Computed values

Compound & Space group & System & Method & Remark & Result \\
\hline
Pd₅SnSe₂ & I4/mmm & (001) biaxial strain, ε = -3% & r2SCAN+D3(BJ)-ATM & - & density of electronic states g(E) within roughly 0.2 eV on either side of the Fermi level 0.335 states/eV per atom; ΔE vs. the undeformed cell 17.69 meV per atom; average in-plane stress (σxx + σyy)/2 (tensile > 0) -5.837 GPa \\
Ti2NbB2 & P4/mbm & on the lattice of Ti2VB2 & DFT-PBEsol & - & phonon contribution to the basal-plane electrical resistivity at 300 K 37.60 uOhm cm; phonon resistivity ρph parallel to c at T = 300 K 15.84 uOhm cm; electron-phonon coupling constant λ 0.581; electron mean free path at 300 K 3.780 nm \\
Cd₅HgSe₄Te₂ & P3m1 & - & PET-OMat-S (machine-learned potential) & without LO-TO splitting & highest optical phonon frequency at Γ 179 cm-1 \\
tolovkite (IrSbS) & P2₁3 & - & PET-OMAD-S (machine-learned potential) & without LO-TO splitting & highest optical phonon frequency at Γ 356 cm-1 \\
Rh₃Sn & I4/mmm & - & DFT-r2SCAN & - & room-temperature resistivity 54.3 uOhm cm \\
Ta2Pd3 & Fmmm & - & r2SCAN+SOC & - & theoretical band gap Eg 0.00 eV \\
Li₂TlGaTe₄ & I4̄ & uniaxial [001] strain of +2%, laterally clamped & DFT-HSE06 & - & theoretical band gap Eg 1.68 eV \\
La6Al3Ga2Ge & C2 & - & DFT-HSE06 & - & heat of formation -0.65 eV atom⁻¹ \\
YHBrI & P63mc & at 1 GPa & r2SCAN+D3(BJ) & - & lowest zone-center optical phonon frequency (negative if imaginary) 21.39 cm-1 \\
CsKPdBr₄ & I4̄m2 & - & DFT-PBEsol & - & conduction-band effective mass 0.95 m_e \\
W₃Fe₅ & P4/mmm & - & DFT-r2SCAN & - & lowest zone-center optical phonon frequency (negative if imaginary) 81.67 cm-1 \\
GaAl₃N₄ & R3̄m & uniaxially strained by -0.75% along [11̄00] & DFT-PBEsol & - & ΔE vs. the undeformed cell 0.801 meV per atom; σ_uniaxial (tensile > 0) -3.891 GPa \\